{"formula": "WSiO4", "sg": "I-4m2", "case": "Sb substituting for W, 1 in 4", "xc": "r2SCAN", "remark": "doubtful: it includes the strain energy of another functional's geometry", "energy of substitution [eV]": 1.75}
{"formula": "monoclinic TiNbAl6", "sg": "C2/m", "case": "Nb(Al)^{0} (next to 8 Al, 3 Nb and 1 Ti), 24-atom cell", "xc": "LDA", "mean outward NN displacement Δr around the defect [angstrom]": 0.003, "largest atomic shift in the host crystal [angstrom]": 0.060}
{"formula": "MgZn4Te5", "sg": "Cm", "case": "neutral Zn vacancy (site 1 of 4), 30-atom cell", "xc": "PBE+D3", "remark": "doubtful", "calculated widest DOS gap near the Fermi level E_F [eV]": 1.311}
{"formula": "MoSSe", "sg": "Cm", "case": "I substituting for S (site 4 of 4), 1 in 8", "xc": "PBE+D3(BJ)", "unit cell dimension a [angstrom]": 25.95, "b lattice parameter [angstrom]": 3.230, "cell length c [angstrom]": 5.597, "average distance from the dopant site to its 3 nearest neighbors [angstrom]": 2.767, "change in cell volume per atom [%]": 3.240}
{"formula": "trigonal Ag2Cr3Se4S2Te", "sg": "P3", "xc": "MACE-MPA-0 (machine-learned potential)", "ΔH_f [eV per atom]": -0.33}
{"formula": "rhombohedral Al2CTe", "sg": "R3m", "case": "(11-20) slab, 7.3 Å film", "xc": "HSE06", "VBM depth below vacuum [eV]": 5.11}
{"formula": "monoclinic HfTa2Nb2C5", "sg": "Cm", "case": "N(C) (next to 3 Nb and 3 Ta), 1 in 15", "xc": "PBE", "DOS within ~0.4 eV of E_F [states/eV per atom]": 0.310}
{"formula": "rhombohedral In2PSb", "sg": "R3m", "case": "(11-20) slab, 8.9 Å film", "xc": "PBE", "VBM depth below vacuum [eV]": 4.85}